Formula & Case & Functional & Remark & Result \\
\hline
perovskite cell of 8 BaTiO$_3$ units with co-substitution of 1 Ba by La and 1 O by N & T = 0 K, single domain, strain fixed at the zero-stress geometry, most favorable configuration found, SG Cm, pseudocubic a ≤ b ≤ c & DFT (LDA) & the same calculation in r2SCAN+rVV10 missed its lab check; seems to include a switch that may be irreversible; the cell is polar, so this may be a frozen ferroelectric's response & effective dielectric constant along the b axis over a ±1 MV/cm field range 223; b-axis induced polarization at E = 1 MV/cm (stiffer bias polarity) 8.90 μC cm⁻²; stored energy density at 1 MV/cm along the b axis for the stiffer field polarity 3.88 J/cm³; P$_{ind}$ along b at 1 MV/cm (softer field polarity) 30.42 μC cm⁻²; charged energy density for a b-axis field of 1 MV/cm with the dielectrically softer polarity 8.59 J/cm³ \\
perovskite-phase SrZrO$_3$ with 2 yttrium substituted for strontium and 1 strontium vacancy for every 8 formula units & most stable configuration found, fully relaxed, Pm symmetry, pseudocubic a ≤ b ≤ c, clamped single-domain values at 0 K & DFT (LDA) & not checked against measurements & secant permittivity along a between ±1 MV/cm 29.9; polarization change ΔP along a under 1 MV/cm applied in the dielectrically stiffer sense 2.50 μC cm⁻²; a-axis stored energy density U at 1 MV/cm for the stiffer polarity 1.24 J/cm³; a-axis polarisation induced by a field of 1 MV/cm in the more polarisable sense 2.61 μC cm⁻²; energy storage density (ESD) at 1 MV/cm in the softer of the ±a directions 1.31 J/cm³ \\
Er-substituted SrHfO$_3$ perovskite (2 Er replacing Hf, 1 O vacancy, 8-f.u. cell) & most stable configuration found, fully relaxed, Pm symmetry, pseudocubic a ≤ b ≤ c, clamped single-domain values at 0 K & r2SCAN+rVV10 with PBEsol's Born charges and ε∞ & not checked against measurements & secant permittivity along a between ±1 MV/cm 29.3; a-axis polarisation induced by a field of 1 MV/cm 2.50 μC cm⁻²; energy-storage density W at E = 1 MV/cm (E ∥ a) 1.26 J/cm³ \\
perovskite cell of 8 CaTiO$_3$ units with co-substitution of 1 Ca by Na and 1 Ti by Ta & single stress-free SQS, space group P1, pseudocubic axes a ≤ b ≤ c, single-domain response at 0 K and constant strain & DFT (LDA) & the same calculation in r2SCAN+rVV10 missed its lab check; the perovskite cell's tilts and polarity may come from its cation order; the cell is polar, so this may be a frozen ferroelectric's response; r2SCAN+rVV10 overestimates undoped CaTiO3's permittivity & effective dielectric constant along the b axis over a ±1 MV/cm field range 132; b-axis induced polarization at E = 1 MV/cm (stiffer bias polarity) 11.43 μC cm⁻²; stored energy density at 1 MV/cm along the b axis for the stiffer field polarity 4.58 J/cm³; P$_{ind}$ along b at 1 MV/cm (softer field polarity) 11.82 μC cm⁻²; charged energy density for a b-axis field of 1 MV/cm with the dielectrically softer polarity 4.74 J/cm³ \\